Relaxed structures from a DFT study of CH3CHNCH3 adsorbed on Co/Si-terminated CoSi2(110)

They can include metastable forms and reference structures, such as a clean host or a free molecule. Learned potentials proposed many of the starting structures, and made any amorphous part.

A slab (C3Co30H7NSi60), relaxed in rev-vdW-DF2 with the first 54 atoms held:
101
Lattice="11.3475 0 0 -3.7825 10.6985 0 0 0 25" pbc="T T F"
Co 0 0 6
Si 6.935 0.446 6
Si 9.456 1.337 6
Co 5.043 1.783 6
Si 0.63 2.229 6
Si 3.152 3.12 6
Co -1.261 3.566 6
Si 5.674 4.012 6
Si 8.195 4.904 6
Co 3.783 5.349 6
Si -0.63 5.795 6
Si 1.891 6.687 6
Co -2.522 7.132 6
Si 4.413 7.578 6
Si 6.935 8.47 6
Co 2.522 8.915 6
Si -1.891 9.361 6
Si 0.63 10.253 6
Si 1.261 0.446 7.891
Co 8.195 0.892 7.891
Si 3.783 1.337 7.891
Si 6.304 2.229 7.891
Co 1.891 2.675 7.891
Si 8.826 3.12 7.891
Si 0 4.012 7.891
Co 6.935 4.458 7.891
Si 2.522 4.904 7.891
Si 5.043 5.795 7.891
Co 0.63 6.241 7.891
Si 7.565 6.687 7.891
Si -1.261 7.578 7.891
Co 5.674 8.024 7.891
Si 1.261 8.47 7.891
Si 3.782 9.361 7.891
Co -0.63 9.807 7.891
Si 6.304 10.253 7.891
Co 0 0 9.783
Si 6.935 0.446 9.783
Si 9.456 1.337 9.783
Co 5.043 1.783 9.783
Si 0.63 2.229 9.783
Si 3.152 3.12 9.783
Co -1.261 3.566 9.783
Si 5.674 4.012 9.783
Si 8.195 4.904 9.783
Co 3.783 5.349 9.783
Si -0.63 5.795 9.783
Si 1.891 6.687 9.783
Co -2.522 7.132 9.783
Si 4.413 7.578 9.783
Si 6.935 8.47 9.783
Co 2.522 8.915 9.783
Si -1.891 9.361 9.783
Si 0.63 10.253 9.783
Co 8.175 0.899 11.625
Co 1.885 2.655 11.581
Co 6.978 4.466 11.613
Si 3.795 9.372 11.647
Si 1.233 0.443 11.709
Si 3.792 1.374 11.705
Si 6.293 2.259 11.687
Si 8.836 3.115 11.678
Si 0.004 3.993 11.702
Si 2.534 4.876 11.721
Si 5.078 5.775 11.665
Si 7.559 6.692 11.664
Si -1.254 7.602 11.691
Co 5.65 8.021 11.655
Si 1.26 8.473 11.707
Co -0.619 9.836 11.655
Si 6.293 10.261 11.689
Co 0.633 6.234 11.778
Si 0.681 2.24 13.547
Co 10.067 3.453 13.521
Co 3.957 5.147 13.522
Co 8.751 7.164 13.501
Si 6.896 8.507 13.538
Co 2.6 8.982 13.485
Si -1.935 9.373 13.495
Si 0.703 10.346 13.51
Co 11.298 0.026 13.58
Si 6.885 0.542 13.558
Si 9.358 1.274 13.562
Co 5.017 1.966 13.574
Si 2.973 3.049 13.585
Si 8.241 4.893 13.59
Si -0.71 5.771 13.562
Si 2.051 6.668 13.559
Si 4.405 7.462 13.57
Si 5.967 4.068 13.653
N -0.061 5.909 15.174
C 1.343 6.278 15.334
H 1.91 5.388 15.692
H 0.999 8.321 16.024
H -1.766 5.151 16.153
C 1.566 7.425 16.325
C -0.752 5.496 16.393
H 2.633 7.69 16.364
H -0.208 4.667 16.882
H -0.832 6.331 17.107
H 1.258 7.143 17.343

A slab (C3Co30H7NSi60), relaxed in rev-vdW-DF2 with the first 54 atoms held:
101
Lattice="11.3475 0 0 -3.7825 10.6985 0 0 0 25" pbc="T T F"
Co 0 0 6
Si 6.935 0.446 6
Si 9.456 1.337 6
Co 5.043 1.783 6
Si 0.63 2.229 6
Si 3.152 3.12 6
Co -1.261 3.566 6
Si 5.674 4.012 6
Si 8.195 4.904 6
Co 3.783 5.349 6
Si -0.63 5.795 6
Si 1.891 6.687 6
Co -2.522 7.132 6
Si 4.413 7.578 6
Si 6.935 8.47 6
Co 2.522 8.915 6
Si -1.891 9.361 6
Si 0.63 10.253 6
Si 1.261 0.446 7.891
Co 8.195 0.892 7.891
Si 3.783 1.337 7.891
Si 6.304 2.229 7.891
Co 1.891 2.675 7.891
Si 8.826 3.12 7.891
Si 0 4.012 7.891
Co 6.935 4.458 7.891
Si 2.522 4.904 7.891
Si 5.043 5.795 7.891
Co 0.63 6.241 7.891
Si 7.565 6.687 7.891
Si -1.261 7.578 7.891
Co 5.674 8.024 7.891
Si 1.261 8.47 7.891
Si 3.782 9.361 7.891
Co -0.63 9.807 7.891
Si 6.304 10.253 7.891
Co 0 0 9.783
Si 6.935 0.446 9.783
Si 9.456 1.337 9.783
Co 5.043 1.783 9.783
Si 0.63 2.229 9.783
Si 3.152 3.12 9.783
Co -1.261 3.566 9.783
Si 5.674 4.012 9.783
Si 8.195 4.904 9.783
Co 3.783 5.349 9.783
Si -0.63 5.795 9.783
Si 1.891 6.687 9.783
Co -2.522 7.132 9.783
Si 4.413 7.578 9.783
Si 6.935 8.47 9.783
Co 2.522 8.915 9.783
Si -1.891 9.361 9.783
Si 0.63 10.253 9.783
Co 1.872 2.689 11.625
Co 0.617 6.218 11.602
Co -0.611 9.817 11.595
Si 1.272 0.45 11.681
Co 8.199 0.899 11.735
Si 3.764 1.347 11.684
Si 6.276 2.229 11.694
Si 8.842 3.138 11.695
Si -0.037 3.996 11.746
Si 2.517 4.91 11.69
Si 5.024 5.787 11.699
Si 7.553 6.732 11.65
Si -1.248 7.592 11.663
Co 5.65 8.023 11.653
Si 1.256 8.445 11.685
Si 3.757 9.343 11.692
Si 6.328 10.217 11.658
Co 6.966 4.457 11.774
Si 6.771 0.357 13.428
Si 9.621 1.332 13.405
Si 5.54 3.984 13.489
Si -0.593 5.83 13.539
Co -2.501 7.17 13.503
Si 4.393 7.574 13.509
Si 6.978 8.481 13.516
Si -1.836 9.381 13.523
Co -3.748 10.693 13.535
Co 4.981 1.766 13.561
Si 0.689 2.241 13.589
Si 3.071 3.117 13.566
Si 8.19 5.057 13.585
Co 3.731 5.364 13.573
Si 1.772 6.629 13.578
Co 2.478 8.857 13.566
Si 0.545 10.204 13.578
Co 10.068 3.537 13.706
H 7.725 2.367 14.649
C 8.69 2.696 15.081
N 8.772 4.113 15.073
H -2.055 5.885 16.067
H 8.903 0.878 16.197
C 9.136 4.826 16.309
C 9.043 1.958 16.351
H 10.087 2.117 16.654
H -1.289 4.419 16.744
H 8.309 4.743 17.033
H 8.379 2.267 17.176

A slab (C3Co30H7NSi60), relaxed in rev-vdW-DF2 with the first 54 atoms held:
101
Lattice="11.3475 0 0 -3.7825 10.6985 0 0 0 25" pbc="T T F"
Co 0 0 6
Si 6.935 0.446 6
Si 9.456 1.337 6
Co 5.043 1.783 6
Si 0.63 2.229 6
Si 3.152 3.12 6
Co -1.261 3.566 6
Si 5.674 4.012 6
Si 8.195 4.904 6
Co 3.783 5.349 6
Si -0.63 5.795 6
Si 1.891 6.687 6
Co -2.522 7.132 6
Si 4.413 7.578 6
Si 6.935 8.47 6
Co 2.522 8.915 6
Si -1.891 9.361 6
Si 0.63 10.253 6
Si 1.261 0.446 7.891
Co 8.195 0.892 7.891
Si 3.783 1.337 7.891
Si 6.304 2.229 7.891
Co 1.891 2.675 7.891
Si 8.826 3.12 7.891
Si 0 4.012 7.891
Co 6.935 4.458 7.891
Si 2.522 4.904 7.891
Si 5.043 5.795 7.891
Co 0.63 6.241 7.891
Si 7.565 6.687 7.891
Si -1.261 7.578 7.891
Co 5.674 8.024 7.891
Si 1.261 8.47 7.891
Si 3.782 9.361 7.891
Co -0.63 9.807 7.891
Si 6.304 10.253 7.891
Co 0 0 9.783
Si 6.935 0.446 9.783
Si 9.456 1.337 9.783
Co 5.043 1.783 9.783
Si 0.63 2.229 9.783
Si 3.152 3.12 9.783
Co -1.261 3.566 9.783
Si 5.674 4.012 9.783
Si 8.195 4.904 9.783
Co 3.783 5.349 9.783
Si -0.63 5.795 9.783
Si 1.891 6.687 9.783
Co -2.522 7.132 9.783
Si 4.413 7.578 9.783
Si 6.935 8.47 9.783
Co 2.522 8.915 9.783
Si -1.891 9.361 9.783
Si 0.63 10.253 9.783
Si 1.273 0.457 11.647
Co 1.871 2.683 11.625
Co 6.928 4.438 11.581
Co 0.674 6.249 11.613
Co 8.207 0.921 11.654
Si 3.771 1.346 11.69
Si 6.276 2.226 11.71
Si 8.835 3.156 11.705
Si -0.011 4.042 11.687
Si 2.533 4.898 11.679
Si 5.047 5.775 11.703
Si 7.577 6.659 11.72
Si -1.226 7.558 11.665
Si 1.255 8.476 11.664
Si 3.789 9.385 11.691
Co -0.654 9.804 11.654
Si 6.303 10.255 11.707
Co 5.676 8.017 11.778
Co 0.077 0.065 13.485
Si 6.892 0.459 13.496
Si 9.527 1.43 13.511
Si 5.723 4.023 13.548
Co 3.763 5.237 13.523
Co -2.348 6.929 13.522
Co 2.445 8.948 13.501
Si 0.591 10.29 13.538
Co 4.993 1.808 13.581
Si 0.58 2.324 13.558
Si 3.054 3.058 13.562
Co -1.288 3.749 13.574
Si 8.016 4.832 13.584
Si 1.936 6.676 13.59
Si 4.333 7.556 13.561
Si 7.095 8.448 13.56
Si -1.899 9.245 13.571
Si -0.337 5.851 13.653
N 4.98 7.697 15.174
C 6.385 8.061 15.334
H 6.947 7.17 15.695
H 6.043 10.104 16.022
H 3.269 6.952 16.154
C 6.61 9.209 16.323
C 4.281 7.304 16.395
H 7.678 9.473 16.361
H 4.823 6.485 16.902
H 4.193 8.15 17.095
H 6.303 8.928 17.343

A slab (C3Co30H7NSi60), relaxed in rev-vdW-DF2 with the first 54 atoms held:
101
Lattice="11.3475 0 0 -3.7825 10.6985 0 0 0 25" pbc="T T F"
Co 0 0 6
Si 6.935 0.446 6
Si 9.456 1.337 6
Co 5.043 1.783 6
Si 0.63 2.229 6
Si 3.152 3.12 6
Co -1.261 3.566 6
Si 5.674 4.012 6
Si 8.195 4.904 6
Co 3.783 5.349 6
Si -0.63 5.795 6
Si 1.891 6.687 6
Co -2.522 7.132 6
Si 4.413 7.578 6
Si 6.935 8.47 6
Co 2.522 8.915 6
Si -1.891 9.361 6
Si 0.63 10.253 6
Si 1.261 0.446 7.891
Co 8.195 0.892 7.891
Si 3.783 1.337 7.891
Si 6.304 2.229 7.891
Co 1.891 2.675 7.891
Si 8.826 3.12 7.891
Si 0 4.012 7.891
Co 6.935 4.458 7.891
Si 2.522 4.904 7.891
Si 5.043 5.795 7.891
Co 0.63 6.241 7.891
Si 7.565 6.687 7.891
Si -1.261 7.578 7.891
Co 5.674 8.024 7.891
Si 1.261 8.47 7.891
Si 3.782 9.361 7.891
Co -0.63 9.807 7.891
Si 6.304 10.253 7.891
Co 0 0 9.783
Si 6.935 0.446 9.783
Si 9.456 1.337 9.783
Co 5.043 1.783 9.783
Si 0.63 2.229 9.783
Si 3.152 3.12 9.783
Co -1.261 3.566 9.783
Si 5.674 4.012 9.783
Si 8.195 4.904 9.783
Co 3.783 5.349 9.783
Si -0.63 5.795 9.783
Si 1.891 6.687 9.783
Co -2.522 7.132 9.783
Si 4.413 7.578 9.783
Si 6.935 8.47 9.783
Co 2.522 8.915 9.783
Si -1.891 9.361 9.783
Si 0.63 10.253 9.783
Co 1.889 2.687 11.609
Co 0.625 6.237 11.613
Co -0.611 9.798 11.616
Si 1.298 0.452 11.658
Si 3.781 1.342 11.685
Si 6.306 2.216 11.694
Si 8.816 3.144 11.666
Si -0.008 4.016 11.679
Co 6.921 4.459 11.658
Si 2.515 4.905 11.682
Si 5.027 5.78 11.678
Si 7.563 6.677 11.67
Si -1.27 7.584 11.689
Co 5.668 8.037 11.722
Si 1.257 8.454 11.687
Si 3.749 9.361 11.694
Si 6.374 10.263 11.738
Co 8.241 0.871 11.754
Si 4.252 7.497 13.394
Si 6.828 0.408 13.49
Si 0.685 2.329 13.541
Co 10.081 3.554 13.532
Si 5.636 4.005 13.5
Si 8.233 4.931 13.542
Si -0.66 5.804 13.513
Co 8.791 7.171 13.532
Co 0.175 0.099 13.6
Si 9.476 1.365 13.614
Co 5.012 1.783 13.556
Si 3.092 3.086 13.552
Co 3.738 5.319 13.562
Si 1.79 6.641 13.575
Si 6.925 8.53 13.584
Co 2.455 8.886 13.57
Si -1.856 9.39 13.552
Si 0.564 10.242 13.551
H 4.948 9.382 14.946
N 10.118 0.278 14.991
C 6.04 9.516 15.106
H 10.572 2.044 16.044
C 10.362 0.989 16.264
H 6.152 7.807 16.386
C 6.444 8.868 16.422
H 7.532 8.903 16.583
H -0.122 0.564 16.793
H 9.468 0.94 16.908
H 5.941 9.321 17.291

A slab (C3Co30H7NSi60), relaxed in rev-vdW-DF2 with the first 54 atoms held:
101
Lattice="11.3475 0 0 -3.7825 10.6985 0 0 0 25" pbc="T T F"
Co 0 0 6
Si 6.935 0.446 6
Si 9.456 1.337 6
Co 5.043 1.783 6
Si 0.63 2.229 6
Si 3.152 3.12 6
Co -1.261 3.566 6
Si 5.674 4.012 6
Si 8.195 4.904 6
Co 3.783 5.349 6
Si -0.63 5.795 6
Si 1.891 6.687 6
Co -2.522 7.132 6
Si 4.413 7.578 6
Si 6.935 8.47 6
Co 2.522 8.915 6
Si -1.891 9.361 6
Si 0.63 10.253 6
Si 1.261 0.446 7.891
Co 8.195 0.892 7.891
Si 3.783 1.337 7.891
Si 6.304 2.229 7.891
Co 1.891 2.675 7.891
Si 8.826 3.12 7.891
Si 0 4.012 7.891
Co 6.935 4.458 7.891
Si 2.522 4.904 7.891
Si 5.043 5.795 7.891
Co 0.63 6.241 7.891
Si 7.565 6.687 7.891
Si -1.261 7.578 7.891
Co 5.674 8.024 7.891
Si 1.261 8.47 7.891
Si 3.782 9.361 7.891
Co -0.63 9.807 7.891
Si 6.304 10.253 7.891
Co 0 0 9.783
Si 6.935 0.446 9.783
Si 9.456 1.337 9.783
Co 5.043 1.783 9.783
Si 0.63 2.229 9.783
Si 3.152 3.12 9.783
Co -1.261 3.566 9.783
Si 5.674 4.012 9.783
Si 8.195 4.904 9.783
Co 3.783 5.349 9.783
Si -0.63 5.795 9.783
Si 1.891 6.687 9.783
Co -2.522 7.132 9.783
Si 4.413 7.578 9.783
Si 6.935 8.47 9.783
Co 2.522 8.915 9.783
Si -1.891 9.361 9.783
Si 0.63 10.253 9.783
Co 8.204 0.885 11.6
Co 1.901 2.657 11.607
Co 0.644 6.231 11.618
Si -1.244 7.575 11.649
Co -0.681 9.831 11.6
Si 3.796 1.331 11.705
Si 6.293 2.197 11.703
Si 8.851 3.118 11.692
Si 0.009 3.993 11.692
Co 6.93 4.435 11.68
Si 2.527 4.883 11.686
Si 5.043 5.795 11.686
Si 7.58 6.652 11.661
Si 1.223 8.486 11.675
Si 3.755 9.378 11.697
Si 6.337 10.286 11.746
Si 1.197 0.465 11.764
Co 5.716 8.062 11.81
Si 4.24 7.526 13.437
Si 6.993 0.48 13.546
Si 9.353 1.378 13.513
Si 5.6 3.964 13.492
Si 8.287 4.927 13.5
Co 3.75 5.32 13.55
Si -0.597 5.775 13.533
Co -2.476 7.139 13.503
Co 2.434 8.958 13.537
Si -1.854 9.374 13.515
Co 5.044 1.72 13.577
Si 0.763 2.285 13.578
Si 3.115 3.065 13.586
Co -1.212 3.527 13.575
Si 1.828 6.691 13.566
Si 7.05 8.442 13.627
Si 0.472 10.211 13.608
Co -0.016 0.117 13.787
N 6.787 9.536 15.12
H 4.69 9.325 15.305
C -3.391 10.142 15.641
H -2.553 9.442 15.771
C 5.553 9.61 15.917
H 5.38 10.625 16.298
H 10.909 1.228 16.593
C 0.3 0.434 16.773
H 5.642 8.907 16.762
H 1.283 0.91 16.892
H -3.729 10.629 17.726
